Computed values

Within DFT (r2SCAN), monoclinic SrPt2In2 (P21/m, No. 11) is found to have a field gradient Vzz (Sr) of 2.84 ×10²¹ V/m², a field gradient's asymmetry (Sr) of 0.55, a quadrupole coupling size (Sr) of 20.9 MHz and a highest NQR line (Sr) of 3.40 MHz.